atomic F adsorbed on Ru(0001), with a quarter layer of O in hcp hollows (2×2) (coverage 0.99 per nm²) was studied in RPBE, where its minimum F-Ru distance between adsorbate F and surface Ru equals 1.95 angstrom.